{"formula": "Zr₂MgN₃", "sg": "Immm", "xc": "r2SCAN meta-GGA", "ΔR between polarizations at 555 nm [points]": 30}
{"formula": "Sc₂Ca₃S₅", "sg": "R-3m", "xc": "r2SCAN meta-GGA", "ΔR between polarizations at 555 nm [points]": 37}
{"formula": "TaCaN₂", "sg": "R-3m", "xc": "r2SCAN meta-GGA", "ΔR between polarizations at 555 nm [points]": 25}
{"formula": "In₉Cu₂N₈", "sg": "I-4m2", "xc": "r2SCAN meta-GGA", "ΔR between polarizations at 555 nm [points]": 3}
{"formula": "CaY7Bi2Se6", "sg": "Fm-3m", "xc": "r²SCAN+rVV10", "ΔR between polarizations at 555 nm [points]": 0}
{"formula": "Sc₄Ca₆Li₂O₁₁", "sg": "P-3m1", "xc": "r2SCAN meta-GGA", "ΔR between polarizations at 555 nm [points]": 1}
{"formula": "Cr₃KS₃", "sg": "Fmmm", "xc": "r2SCAN meta-GGA", "ΔR between polarizations at 555 nm [points]": 6}
{"formula": "TaTi₃Mg₈CO₇N₄", "sg": "P3m1", "xc": "r2SCAN meta-GGA", "ΔR between polarizations at 555 nm [points]": 1}
{"formula": "Ni₃Ba₄H₁₂", "sg": "Im-3m", "case": "wavelength: 555, thickness: 200", "xc": "DFT (PBEsol)", "ΔR between polarizations at 555 nm [points]": 0}
{"formula": "Ba4SrO4", "sg": "R-3m", "xc": "r2SCAN meta-GGA", "ΔR between polarizations at 555 nm [points]": 17}
{"formula": "Ni₂RbF₆", "sg": "Fd-3m", "xc": "r2SCAN meta-GGA", "ΔR between polarizations at 555 nm [points]": 0}
{"formula": "WAl₂CN₂", "sg": "R3m", "xc": "r2SCAN meta-GGA", "ΔR between polarizations at 555 nm [points]": 10}
{"formula": "Mg₂CuSe₆", "sg": "P2₁/c", "xc": "r²SCAN+rVV10", "ΔR between polarizations at 555 nm [points]": 7}
{"formula": "Ga₂Bi₇O₁₁", "sg": "Aem2", "case": "wavelength: 555, thickness: 200", "xc": "r2SCAN meta-GGA", "ΔR between polarizations at 555 nm [points]": 12}
{"formula": "CoMg₂H₆", "sg": "Fm-3m", "xc": "r2SCAN meta-GGA", "ΔR between polarizations at 555 nm [points]": 0}
{"formula": "VTa₃Sr₄O₁₂", "sg": "R-3", "xc": "r2SCAN meta-GGA", "ΔR between polarizations at 555 nm [points]": 8}